Computed values

1. C4H6AuF6N2P (space group Pa-3), -2% uniaxial strain along [110]: r2SCAN+D3(BJ) (remark: doubtful) reciprocal of the direction-averaged inverse hole effective mass 4.883 m₀
2. AsFCl2 (space group Cm), at 4 GPa: rev-vdW-DF2 volume 20.4 Å^3/atom
3. Ba2Sc2O5 (space group C2/m), on the lattice of Sr2Sc2O5: LDA computed direct gap Eg,dir 3.382 eV
4. Mo2CrN (space group P63/mmc): GGA-PBEsol enthalpy of formation 0.07 eV atom⁻¹
5. ZrSnO4 (space group Pmm2): rigid-ion Morse (force field) ΔE vs. I41md order -0.635 meV atom⁻¹
6. Al2InAs3 (space group Cmc21), +0.75% uniaxial strain along [001]: MACE-MPA-0 (machine-learned potential) E(ε) − E(0) 0.505 meV atom⁻¹, uniaxial stress (+ tensile, − compressive) 0.854 GPa
7. Au5Zn3 (space group P4/mmm): r2SCAN+D3(BJ)+SOC DOS within ~0.2 eV of EF 0.223 states/eV per atom
8. CdPb3Zn4Se8 (space group P3m1): r2SCAN+rVV10 volume 28.0 Å^3/atom
9. VNi (space group P4/mmm), +1% uniaxial strain along [001], other dimensions held: r²SCAN DOS within ~0.2 eV of EF 0.871 states/eV per atom, Fermi-surface average of vF 3.760 10⁵ m/s, E(ε) − E(0) 1.240 meV atom⁻¹, uniaxial stress (+ tensile, − compressive) 3.658 GPa
10. MgZrCu (space group P4/nmm): r²SCAN elastic stiffness coefficient c33 106.3 GPa, elastic stiffness coefficient c44 62.27 GPa, VRH Poisson's ratio 0.236, vL (polycrystal) 5.044 km/s, transverse sound velocity vt of the polycrystalline aggregate 2.966 km/s, elastic-constant Debye temperature TD 369.1 K
11. C5H8BrIN2OS (space group P-1): SevenNet-l3i5+D3(BJ) (machine-learned potential) enthalpy of formation -0.32 eV atom⁻¹
12. AgCuSn (space group I4/mmm): LDA DOS within ~0.2 eV of EF 0.314 states/eV per atom
13. AgLiIn2Te4 (space group Aem2): GGA-PBEsol ΔE vs. I-4 order 30.21 meV atom⁻¹
14. TiMn2Se6 (space group P-3m1), at 3 GPa: HSE highest spin magnetic moment among all atomic sites 3.666 μ_B
15. Ta2MnAu9 (space group P4/mmm): PET-OMat-S (machine-learned potential) volume 17.9 Å^3/atom
16. Sr2AgO2I (space group R-3m): vdW-DF Hill-averaged shear modulus GH 18.07 GPa, polycrystalline Young's modulus (Hill) 47.67 GPa, elastic stiffness coefficient c11 73.58 GPa, elastic stiffness coefficient c12 32.98 GPa, elastic stiffness coefficient c13 25.67 GPa
17. MgLaPt (space group C2/m), at 2 GPa: GGA-PBEsol volume 23.5 Å^3/atom
18. copper carbodiimide (space group R-3m), -1.5% uniaxial strain along [0001]: r²SCAN computed band gap 0.00 eV
19. Rb2MoOCl5 (space group I4mm): GGA-PBEsol enthalpy of formation -1.63 eV atom⁻¹
20. Sr5Ga5Sn (space group P-6m2): GGA-PBEsol enthalpy of formation -0.52 eV atom⁻¹
21. Hf3Sn (space group Pm-3n): GGA-PBEsol (remark: without LO-TO splitting) ω_max(Γ) 208 1/cm
22. ordered Rb0.5K0.5CO (space group Cmcm), +3% uniaxial strain along [010], other dimensions held: r²SCAN computed band gap 2.67 eV
23. Cs4PtO4 (space group C2/m), -1.5% biaxial strain in the (001) plane: OFR2 DOS within ~0.2 eV of EF 1.275 states/eV per atom
24. Zr3Ta5N8 (space group Amm2): MACE-MPA-0 (machine-learned potential) enthalpy of formation -1.30 eV atom⁻¹